DFT results

In<sub>4</sub>AlGa<sub>2</sub>P<sub>7</sub> [Imm2, No. 44] / HSE06 hybrid DFT / calculated band-gap energy: 1.98 eV